Simulation summary

We ran r²SCAN on orthorhombic Al$_{2}$La$_{3}$Si$_{2}$ [Immm] and found that its partial DOS of La 5d states at E$_{F}$ per eV and La atom is 0.64, its partial DOS of La 4f states at E$_{F}$ per eV and La atom is 0.047, its partial DOS of Al 3p states at E$_{F}$ per eV and Al atom is 0.23 and its partial DOS of Si 3p states at E$_{F}$ per eV and Si atom is 0.086.